| Crystal | Symmetry | Method | Remark | Result |
|---|---|---|---|---|
| monoclinic Rb5Na7Lu4F24 | P2 | HSE06, on the structure from r2SCAN, of the electrons alone, at long wavelengths | - | refractive index in HSE06 1.403; birefringence in HSE06 0.003 |
| hexagonal ordered Sr0.5Ca0.5As | P-62m | Boltzmann equation in r2SCAN+rVV10 | - | mean lattice thermal conductivity at 300 K by the Boltzmann equation in r2SCAN 4.19 W/(m K); lattice thermal conductivity in its worst direction at 300 K by the Boltzmann equation in r2SCAN 4.18 W/(m K); share of the lattice thermal conductivity that is tunnelling between modes at 300 K by the Boltzmann equation in r2SCAN 4 %; mean width of the phonons, as a share of their frequency, at 300 K by the Boltzmann equation in r2SCAN 1.6 %; ratio of the best direction's lattice thermal conductivity to the worst's at 300 K by the Boltzmann equation in r2SCAN 1.01; lattice thermal conductivity in r2SCAN with dispersion forces at 300 K in grains of 50 nm 2.2 W/(m K) |
| rhombohedral LuAl(BO3)2 | R-3 | PBE0 | - | net moment 0.00 μB per atom |
| triclinic stannous monofluorophosphate | P1 | r2SCAN, of the electrons alone, at long wavelengths | - | refractive index 1.657; birefringence 0.053 |
| cubic HoAgZn2 | Fm-3m | DFT-PBEsol | 4f levels left out | calculated band gap 0.00 eV |
| orthorhombic Ca2SnSe4 | Cmmm | an independent-particle absorption spectrum (r2SCAN+rVV10, shifted to HSE06's gap) | - | birefringence at 589 nm 0.197; refractive index at 589 nm 2.69; calculated height of the onset of absorption above the band gap 0.23 eV |
| orthorhombic potassium orthomolybdate | Pnma | r2SCAN, of the electrons alone, at long wavelengths | - | refractive index 1.598; birefringence 0.015 |
| tetragonal ScIr5P | P4/mmm | DFT (r2SCAN) | - | density 16.64 g/cm³; cohesive energy 6.70 eV/atom; states at Fermi level 0.669 per eV per atom |